## orthorhombic Ni5PdFe2 (space group Pbam)
PBEsol results
mean density of states in a window of roughly ±0.4 eV centred on E_F: 0.882 states/eV per atom
spin polarisation near the Fermi level: -63.11 %
largest local spin magnetic moment μ_spin: 2.919 μB

## tetragonal Ni2Fe2Mn (space group P4/mmm), chromium substitutional on iron (next to 4 Fe, 4 Mn and 4 Ni), with 25% chromium
rSCAN results
remark: doubtful
mean density of states in a window of roughly ±0.4 eV centred on E_F: 0.777 states/eV per atom
spin polarisation near the Fermi level: -36.18 %
total spin moment per cell: 16.79 μB
largest local spin magnetic moment μ_spin: 3.620 μB

## MoIr3 (space group P63/mmc)
HISS results
mean density of states in a window of roughly ±0.4 eV centred on E_F: 0.440 states/eV per atom

## rhombohedral Cu5Ge (space group R32)
PBEsol results
mean density of states in a window of roughly ±0.4 eV centred on E_F: 0.273 states/eV per atom

## RuIr2NiAl4 (space group P4mm), neutral Ir vacancy (8-fold site), 32-atom cell
LDA results
mean density of states in a window of roughly ±0.4 eV centred on E_F: 0.321 states/eV per atom

## cubic Ta2BaKO6 (space group Fm-3m), neutral potassium self-interstitial, periodic cell with 30 atoms
r2SCAN+SOC results
mean density of states in a window of roughly ±0.4 eV centred on E_F: 0.186 states/eV per atom

## Ca10PbSb5 (space group Amm2), middle pair
HSE06 results
remark: doubtful: the average over energy may be far from the value at the Fermi level itself, and can even change the other way
mean density of states in a window of roughly ±0.4 eV centred on E_F: 0.175 states/eV per atom

## Zr2PtPdAl2 (space group P-6m2), neutral Pt vacancy, 36-atom cell
HSE12 results
mean density of states in a window of roughly ±0.4 eV centred on E_F: 0.455 states/eV per atom

## CaY3 (space group P63/mmc), Ba substituting for Ca, 1 in 6
HSE06 results
mean density of states in a window of roughly ±0.4 eV centred on E_F: 1.503 states/eV per atom

## tetragonal V2LaSi2C (space group P4/mmm), neutral vacancy on the vanadium sublattice, periodic cell with 24 atoms
HSE06 results
remark: doubtful: the cells may be in different spin or electronic states, so their differences needn't come from the stated change
mean density of states in a window of roughly ±0.4 eV centred on E_F: 0.281 states/eV per atom

## TaNbVC2 (space group R3m), B substituting for C (next to 3 Ta and 3 V), 1 in 14
HSE06 results
mean density of states in a window of roughly ±0.4 eV centred on E_F: 0.286 states/eV per atom

## triclinic Mo2NbTa2S10 (space group P1), nitrogen substitutional on sulfur (site 5 of 10), 1 in every 20 substituted
rev-vdW-DF2 results
mean density of states in a window of roughly ±0.4 eV centred on E_F: 0.355 states/eV per atom